DFT results

According to PET-MAD-S 1.6 (machine-learned potential), Si substituting for Ge (site 1 of 3) in Ba2MgAu3Ge4 (P-4m2) (1 in 16) has a substitution energy E_sub of 0.10 eV.